Within r²SCAN, BaGeAs2O8 (C2/m) ((001) in-plane biaxial strain of +1%) is found to have a softest optical mode frequency at q = 0 (negative if unstable) of 61.71 cm^-1. the zinc aluminum selenide Zn3Al2Se6 (R3) was studied in r²SCAN+D4 (remark: doubtful: it includes the strain energy of another functional's geometry), where its formation enthalpy equals -0.91 eV atom⁻¹. the tin scandium selenide SnSc4Se7 (P-3m1) was studied in LDA (remark: without LO-TO splitting), where its top zone-centre optical mode equals 291 cm^-1. Within r²SCAN, the magnesium molybdenum oxide MgMoO4 (C2/c) (remark: doubtful: two programs disagree under PBEsol) is found to have an a-axis lattice constant of 10.78 Å, a cell angle beta (conventional cell) of 113.5 ° and an average nearest-neighbor distance at the 2-coordinate Mg site of 1.984 Å. the Au-Ga compound AuGa5 (P-62m) was studied in r²SCAN, where its mean atomic volume equals 17.9 Å³ per atom. Within PBEsol, the hafnium titanium arsenide Hf2Ti2As (P-3m1) is found to have an elastic stiffness constant C44 of 50.37 GPa, a Poisson's ratio from the Hill-averaged bulk and shear moduli of 0.365, a longitudinal wave speed c_L in a polycrystal of 4.098 km/s, a transverse wave speed c_T in a polycrystalline solid of 1.891 km/s and a Debye temperature from elastic wave velocities of 237.0 K. the calcium palladium aluminum silicide CaPdAlSi2 (I-4m2) ((100) in-plane biaxial strain of +1.2%) was studied in PBEsol, where its softest optical mode frequency at q = 0 (negative if unstable) equals 91.37 cm^-1. Within r²SCAN, NaLaIn2I6 (R3) is found to have a formation enthalpy of -1.33 eV atom⁻¹. Within PET-MAD-S 1.6 (machine-learned potential), TaNb2Au6 (R-3m) (at 6 GPa) (remark: without LO-TO splitting) is found to have a top zone-centre optical mode of 206 cm^-1. NaCdClBr2 (P21/m) was studied in PBEsol (remark: doubtful), where its hole effective mass (harmonic mean over directions) equals 1.006 m_0. Within HISS, Ga2ZnSiAs4 (I-42m) is found to have a computed lowest direct bandgap of 2.168 eV. RbMgAsBrCl5 (P1) was studied in BEEF-vdW, where its electron band mass equals 1.50 m_0. Within r²SCAN, the cadmium mercury zinc sulfide CdHg2ZnS4 (P3m1) (remark: doubtful) is found to have a c-axis phonon thermal conductivity κ_ph at T = 300 K of 0.653 W/m·K. Within PBEsol, GaV4GeC2 (P-6m2) (remark: without LO-TO splitting) is found to have a top zone-centre optical mode of 711 cm^-1. Within r²SCAN+rVV10, the hafnium gold tin nitride Hf4AuSnN2 (P-6m2) is found to have a formation enthalpy of -1.21 eV atom⁻¹. Within HSE06, ZnMg3 (P-6m2) is found to have a formation enthalpy of 0.00 eV atom⁻¹. Within LDA, δ-Al3Pd2 (P-3m1) is found to have a mean atomic volume of 15.5 Å³ per atom. Within BEEF-vdW, the gallium antimonide GaSb (R-3m) (under uniaxial strain of +1% in the [0001] direction) is found to have a DOS near E_F (about ±0.2 eV) of 0.054 states/eV per atom, an E_strain of 0.722 meV per atom and a σ_uniaxial (tensile > 0) of 0.780 GPa. Within r²SCAN+SOC, Sc2Ba2AsP (Imma) is found to have a formation enthalpy of -1.11 eV atom⁻¹. Within r²SCAN, the iron silicide FeSi (Pm-3m) (at 3 GPa) is found to have a mean atomic volume of 10.0 Å³ per atom. HfLuSbO6 (P312) (in the LaHfSbO6 lattice) was studied in r²SCAN, where its mean nearest-neighbour (NN) spacing equals 2.081 Å and its average nearest-neighbor distance at the 6-coordinate Lu site equals 2.396 Å. LaAlSe2 (Pmn21) was studied in HISS, where its softest optical mode frequency at q = 0 (negative if unstable) equals 62.64 cm^-1. the zinc zirconium oxide Zn2ZrO4 (Pbam) was studied in SevenNet-l3i5 (machine-learned potential), where its Voigt–Reuss–Hill shear modulus equals 54.73 GPa, its VRH Young's modulus equals 146.3 GPa, its Poisson's ratio from the Hill-averaged bulk and shear moduli equals 0.336, its longitudinal wave speed c_L in a polycrystal equals 6.359 km/s, its transverse wave speed c_T in a polycrystalline solid equals 3.157 km/s and its Debye temperature from elastic wave velocities equals 456.3 K. the Ti-Ag compound TiAg3 (P6_3/mmc) was studied in r²SCAN, where its net magnetic moment μ equals 0.41 μB/atom.